DFT results

GGA-PBEsol gives Tl4CdHgTe4 (P2/m) a volume of 33.6 Å³/atom.
TM predicts that KHCl2 (R-3m, No. 166) (remark: doubtful: it includes the strain energy of another functional's geometry) has an energy relative to the P21/m structure of 31.47 meV/atom.
GGA-PBEsol predicts that Ce2SeH4 (R-3m, No. 166) has a calculated band gap of 0.00 eV.
HSE06+D3 gives C10H9BrN2O (P-1, No. 2) a calculated band gap of 4.07 eV.
SCAN predicts that AuAlTiSe4 (I-4) (on the lattice of AgAlTiSe4) has a calculated smallest direct gap of 1.231 eV.
SOGGA predicts that CaPt2GaSi (P4/nmm) has a volume of 17.5 Å³/atom.
r²SCAN predicts that SnRhTe (P2_1/c, No. 14) (under 0.5 GPa) has a calculated smallest direct gap of 0.473 eV.
r²SCAN predicts that Ga6InAs6Sb (R3m, No. 160) (under 4 GPa) has a calculated smallest direct gap of 0.248 eV.
mBEEF predicts that Al6Cu2CoIr (P3m1, No. 156) (remark: doubtful: it includes the strain energy of another functional's geometry) has a formation energy of -0.56 eV/atom.
r2SCAN-L gives Ni5Rh4Ru (P3m1, No. 156) a density of states within about 0.2 eV of the Fermi level of 1.591 states/eV per atom, a spin polarisation near the Fermi level of -36.80 % and a largest spin moment on one atom of 0.795 μB.
MS-PBEl gives Sn4AgAu2 (R-3m, No. 166) (remark: doubtful: it includes the strain energy of another functional's geometry) a formation energy of -0.18 eV/atom.
GGA-PBEsol predicts that Sc5SeP4 (R-3m) has a bulk modulus of 100 GPa.
r2SCAN+SOC predicts that PdV4 (Fmmm, No. 69) (under 4 GPa) has a calculated band gap of 0.00 eV.
rVV10 predicts that Nb2PdS6 (C2/m, No. 12) ((010) biaxial strain, ε = +2.4%) has a volume of 20.8 Å³/atom.
r²SCAN gives Sn4PbSe5 (C2/m, No. 12) (ε_biax = +2.4% in the (001) plane, all other strains zero) an energy relative to the unstrained cell of 11.93 meV/atom and a mean in-plane stress, positive in tension of 2.745 GPa.
PET-OMAD-S (machine-learned potential) predicts that In4Al3As4Sb3 (R3m) has a lowest optical phonon at the zone centre (negative if imaginary) of 21.86 cm⁻¹.
r2SCAN+D3(BJ)+SOC gives TaLuS4 (P2/m, No. 10) a formation energy of -1.63 eV/atom.
SOGGA gives Ni2PtMnW2 (P4mm, No. 99) ((100) biaxial strain, ε = -0.8%) a magnetic moment of 0.00 μB/atom.
v2-sregTM gives YbMnIn5 (P4/mmm) (remark: 4f levels left out) a calculated band gap of 0.00 eV.
MS2 predicts that rock-salt NbC (Fm-3m) has a density of states within about 0.2 eV of the Fermi level of 0.351 states/eV per atom and a mean Fermi velocity of 8.398 10⁵ m/s.
LDA+SOC predicts that CoCaSb2 (P4/nmm, No. 129) has a density of states within about 0.2 eV of the Fermi level of 0.632 states/eV per atom, a largest spin moment on one atom of 0.558 μB and a largest orbital moment on one atom, in size of 0.045 μB.
SevenNet-0 (machine-learned potential) predicts that Li3SbO4 (lithium orthoantimonate) (I4/mmm, No. 139) has a lowest optical phonon at the zone centre (negative if imaginary) of -132.1 cm⁻¹.
HSE predicts that CuAgRu6 (C2/m, No. 12) has a density of states within about 0.2 eV of the Fermi level of 0.933 states/eV per atom.
GGA-PBEsol predicts that K3SiTe3 (C2/m, No. 12) has an elastic Debye temperature of 162.3 K.